DFT results

- α-Co (P63/mmc, hexagonal), substitutional hafnium dopant, 1 out of 36: r²SCAN electronic DOS in a window of about ±0.4 eV centered on the Fermi energy 0.846 states/eV per atom, spin polarisation in the vicinity of the Fermi level -66.59 %, largest local magnetic moment (spin contribution) 1.895 μ_B
- Ti3Ta3Ge4 (C2, monoclinic), substitutional arsenic on the germanium site (site 2 of 3), 1 out of 12: BLYP electronic DOS in a window of about ±0.4 eV centered on the Fermi energy 0.413 states/eV per atom
- CaMg5Ga2 (C2/m, monoclinic): r²SCAN electronic DOS in a window of about ±0.4 eV centered on the Fermi energy 0.358 states/eV per atom
- VTaCSe2, two-dimensional crystal: SCAN electronic DOS in a window of about ±0.4 eV centered on the Fermi energy 0.264 states/eV per atom
- Fr2WF6 (Fm-3m, cubic), neutral francium self-interstitial, cell size N_atoms = 36: r²SCAN (remark: doubtful: the average over energy may be far from the value at the Fermi level itself, and can even change the other way) electronic DOS in a window of about ±0.4 eV centered on the Fermi energy 0.907 states/eV per atom
- Zr5TiN6 (C2/m, monoclinic): PBEsol electronic DOS in a window of about ±0.4 eV centered on the Fermi energy 0.374 states/eV per atom
- Sn2Ge13Si (Cm, monoclinic), neutral germanium vacancy defect (site 11 of 13), cell size N_atoms = 32: HSEsol electronic DOS in a window of about ±0.4 eV centered on the Fermi energy 0.127 states/eV per atom
- TaNi5 (F-43m), neutral Ni-on-Ta antisite, 24-atom cell: HSE06 electronic DOS in a window of about ±0.4 eV centered on the Fermi energy 0.370 states/eV per atom, spin polarisation in the vicinity of the Fermi level 0.22 %
- Mo2GaC MAX phase (P63/mmc, hexagonal), substitutional lithium on the molybdenum site, 1 out of 16: LDA electronic DOS in a window of about ±0.4 eV centered on the Fermi energy 0.548 states/eV per atom
- TaNb3Al12 (P2/m, monoclinic): LDA electronic DOS in a window of about ±0.4 eV centered on the Fermi energy 0.179 states/eV per atom
- cubic quadruple perovskite CaMn7O12, substitutional fluorine on the oxygen site, F doping level: 4.17%: r²SCAN (remark: not the ground state) electronic DOS in a window of about ±0.4 eV centered on the Fermi energy 0.151 states/eV per atom, spin polarisation in the vicinity of the Fermi level 99.81 %, total spin moment ms of the cell 55 μ_B, largest local magnetic moment (spin contribution) 3.577 μ_B
- Sc6Zn7 (R-3m, rhombohedral): HSE06 electronic DOS in a window of about ±0.4 eV centered on the Fermi energy 0.710 states/eV per atom
- SrRuP (P4/nmm, tetragonal), neutral strontium vacancy defect, cell size N_atoms = 24: optB88-vdW electronic DOS in a window of about ±0.4 eV centered on the Fermi energy 0.565 states/eV per atom
- MgLaPt (P4/nmm, tetragonal), substitutional iridium on the platinum site, 1 out of 8: r²SCAN electronic DOS in a window of about ±0.4 eV centered on the Fermi energy 0.626 states/eV per atom
- Sr2Pt3AgSb4 (C222), K substituting for Sr, 1 in 6: r²SCAN electronic DOS in a window of about ±0.4 eV centered on the Fermi energy 0.386 states/eV per atom
- SrZn2GeSi (I4mm, tetragonal): OFR2 electronic DOS in a window of about ±0.4 eV centered on the Fermi energy 0.202 states/eV per atom
- Hf2TiNi4Si4 (Immm), neutral Si-on-Ni antisite, 33-atom cell: HSE06 electronic DOS in a window of about ±0.4 eV centered on the Fermi energy 0.304 states/eV per atom
- Ta2Pt9Al (P4/mmm, tetragonal), substitutional niobium on the tantalum site, 1 out of 4: OFR2 electronic DOS in a window of about ±0.4 eV centered on the Fermi energy 0.649 states/eV per atom
- AgCu3Al12 (Fmmm): r2SCAN+rVV10 electronic DOS in a window of about ±0.4 eV centered on the Fermi energy 0.273 states/eV per atom
- La7Pt28Al20Sn (R-3, rhombohedral): optB88-vdW electronic DOS in a window of about ±0.4 eV centered on the Fermi energy 0.303 states/eV per atom
- V3Mo2Ru (P4/mmm, tetragonal), substitutional nickel on the ruthenium site, 1 out of 4: HISS electronic DOS in a window of about ±0.4 eV centered on the Fermi energy 0.507 states/eV per atom
- CaNi3O4 (Pm-3n, cubic), substitutional sulfur on the oxygen site, 1 out of 16: LDA electronic DOS in a window of about ±0.4 eV centered on the Fermi energy 0.452 states/eV per atom
- Mo2Al (P-3m1, trigonal), neutral aluminum vacancy defect, cell size N_atoms = 27: PBEsol electronic DOS in a window of about ±0.4 eV centered on the Fermi energy 0.543 states/eV per atom
- Sc4Pd2AuIn (R-3m, rhombohedral), substitutional nickel on the palladium site, 1 out of 8: PBEsol electronic DOS in a window of about ±0.4 eV centered on the Fermi energy 0.801 states/eV per atom
- Sc4SbTe3 (Cmmm, orthorhombic): HSE06 electronic DOS in a window of about ±0.4 eV centered on the Fermi energy 0.536 states/eV per atom
- Hf5Se4 (I4/m, tetragonal), neutral hafnium vacancy defect (12-fold site), cell size N_atoms = 27: HSE06 electronic DOS in a window of about ±0.4 eV centered on the Fermi energy 0.403 states/eV per atom
- Ti2TaC2N (P-3m1, trigonal), neutral tantalum vacancy defect, cell size N_atoms = 24: PBEsol electronic DOS in a window of about ±0.4 eV centered on the Fermi energy 0.234 states/eV per atom
- RuCu3Al6 (P3m1, trigonal): r2SCAN+rVV10 electronic DOS in a window of about ±0.4 eV centered on the Fermi energy 0.207 states/eV per atom
- MgZrAu6 (C2/m, monoclinic), neutral gold vacancy defect (next to 8 Au, 2 Mg and 2 Zr), cell size N_atoms = 32: HSE06 electronic DOS in a window of about ±0.4 eV centered on the Fermi energy 0.309 states/eV per atom
- Nb2Mo3 (R-3m, rhombohedral): GAM electronic DOS in a window of about ±0.4 eV centered on the Fermi energy 0.572 states/eV per atom
- RuPt4Cu2Al (P4/mmm, tetragonal), neutral aluminum-on-copper antisite (next to 4 Al and 8 Pt), cell size N_atoms = 32: HSE06 electronic DOS in a window of about ±0.4 eV centered on the Fermi energy 0.486 states/eV per atom
- B27-TiB: LDA electronic DOS in a window of about ±0.4 eV centered on the Fermi energy 0.557 states/eV per atom